DFT results

## InAuZr in F-43m, #216
DFT (r2SCAN) results
formation energy: -0.62 eV/atom

## cesium tellurium iodide in Fm-3m, #225
r2SCAN+D3(BJ)-ATM results
formation energy: -1.20 eV/atom

## MoTiS$_{2}$Te$_{2}$ in P3m1, #156
rev-vdW-DF2 results
remark: doubtful: it includes the strain energy of another functional's geometry
formation energy: -0.77 eV/atom

## CuGaS2 in R-3m
DFT (r2SCAN) results
formation energy: -0.50 eV/atom

## MgAl2Si2 in P-3m1
DFT (LDA) results
formation energy: -0.02 eV/atom

## SnHgPb$_{2}$S$_{4}$ in Pmm2, #25
MS0 results
remark: doubtful: it includes the strain energy of another functional's geometry
formation energy: -0.30 eV/atom

## Li4Ge4AsP3 in R3m
DFT (PBEsol) results
formation energy: -0.32 eV/atom

## ZrAuZn4 in P6/mmm
hybrid DFT (HSE06) results
remark: doubtful: it includes the strain energy of another functional's geometry
formation energy: -0.28 eV/atom

## GaInZnTe$_{2}$Se$_{2}$ in C2, #5
rSCAN results
remark: doubtful: it includes the strain energy of another functional's geometry
formation energy: -0.60 eV/atom

## CsAuZnTe2 in Cmme
MACE-MPA-0 (machine-learned potential) results
formation energy: -0.64 eV/atom

## Zn$_{2}$Hg$_{3}$S$_{4}$Te in R3m, #160
DFT (r2SCAN) results
formation energy: -0.44 eV/atom

## GaZr$_{4}$Si in I422, #97
DFT (PBEsol) results
formation energy: -0.68 eV/atom